PdCuAl2 intermetallic (space group No. 225) by r²SCANh → average volume per atom 13.6 Å³ per atom
cesium calcium chloride Cs3Ca2Cl7 (space group No. 139) by r²SCAN+rVV10 → average volume per atom 33.1 Å³ per atom